First-principles data

When AmTa2O7 in C2/m is calculated with r2SCAN, the mh* (∥ b) is 8.0 m0, the hole band mass in a direction inclined at 14° to [001] is 9.8 m0 and the hole effective mass mh* at 14° from the (100) normal is 11 m0.
We ran r2SCAN on tetragonal Cd1 Ga4 Mn1 S8 in No. 81 and found that its in-plane (ab) hole effective mass is 6.4 m0 and its effective mass of holes in the c direction is 7.7 m0.
We ran r²SCAN+U on monoclinic F7 O5 V4 in No. 4 and found that its mh* (∥ b) is 2.7 m0.
We ran r2SCAN on rhombohedral B1 Be2 F2 K1 O3 in No. 155 and found that its in-plane (ab) hole effective mass is 2.4 m0.
When monoclinic K2 N6 Re2 Th1 in No. 12 is calculated with r2SCAN, the mh* (∥ b) is 1.1 m0, the hole effective mass at 3° from the a axis is 1.5 m0 and the valence-band hole effective mass at an angle of 3° to the reciprocal axis c* is 22 m0.
We ran r2SCAN on Sr2HfO4 in P42/ncm and found that its in-plane (ab) hole effective mass is 5.0 m0 and its effective mass of holes in the c direction is 6.8 m0.
When monoclinic Cu2 Hf1 S1 Se2 in No. 12 is calculated with r2SCAN, the mh* (∥ b) is 0.35 m0, the effective mass of holes in the c direction is 5.1 m0 and the effective mass of holes normal to the (100) plane is 6.7 m0.
When rhombohedral Fr1 Ni2 Se3 in No. 166 is calculated with r²SCAN+rVV10, the in-plane (ab) hole effective mass is 2.5 m0 and the effective mass of holes in the c direction is 8.8 m0.
When orthorhombic Ba1 La1 N1 O1 in No. 26 is calculated with r2SCAN, the effective mass of holes in the c direction is 1.0 m0, the hole eff. mass (a direction) is 1.4 m0 and the mh* (∥ b) is 21 m0.
We ran r²SCAN+rVV10 on triclinic C₉H₁₂N₄O₄S in No. 2 and found that its hole effective mass mh* at 5° to the [110] axis is 4.9 m0 and its hole effective mass mh* at 12° to the [1−10] axis is 14 m0.
We ran r2SCAN on KHo(SO4)2·H2O in P21/c and found that its mh* (∥ b) is 22 m0, its hole effective mass mh* at 3° to the [101] axis is 24 m0 and its hole effective mass mh* at 5° to the [10−1] axis is 40 m0.
When Ti2O(PO4)2 in P-1 is calculated with r2SCAN, the hole effective mass mh* at 21° to the [11−1] axis is 6.2 m0, the hole effective mass mh* at 27° to the [1−11] axis is 13 m0 and the hole effective mass mh* at 10° to the [011] axis is 31 m0.